ZrCl4 adsorbed on the clean Ti(0001) surface, coverage 0.84 per nm², intact by r²SCAN+rVV10 (remark: partly dissociated, with a bond stretched by over 18%; may include a change of the slab's magnetic state; the slab's magnetism is unchecked; the slab's magnetism is probably much exaggerated; at best metastable, as a reacted form is lower in r2SCAN+rVV10) => work function change upon adsorption -0.22 eV, absolute value of the Hirshfeld magnetic moment on the adsorbate 0.37 Bohr magnetons